K2LiAlH6 [P6_3mc]
functional: r2SCAN
ΔE for H2 release: 1.04 eV per molecule
weight fraction released as H2 in the first step: 3.13 %

Sr2MgH6 [P-3m1]
functional: r2SCAN
ΔE for H2 release: 0.94 eV per molecule
weight fraction released as H2 in the first step: 0.98 %